[r²SCAN+rVV10] AuAg4Te5 (#87): elastic stiffness constant C16 = 16.9 GPa
[r2SCAN meta-GGA] Ta3La2Ge4 (#14): average atomic basin volume of lanthanum from Bader analysis = 20.8 Å3, average atomic basin volume of tantalum from Bader analysis = 17.9 Å3, average atomic basin volume of germanium from Bader analysis = 21.5 Å3
[r²SCAN+U] Re2CoBa4O12 (#166): elastic stiffness constant C11 = 204 GPa, elastic stiffness constant C12 = 81.7 GPa, elastic stiffness constant C13 = 59.7 GPa, elastic stiffness constant C33 = 171 GPa, elastic stiffness constant C44 = 42.8 GPa, elastic stiffness constant C14 = 13.9 GPa
[r²SCAN+U] RhFeSbO6 (#163): first-neighbor distance r(Rh–O) = 1.99 angstrom, first-neighbor distance r(Sb–O) = 1.99 angstrom, first-neighbor distance r(Fe–O) = 2.06 angstrom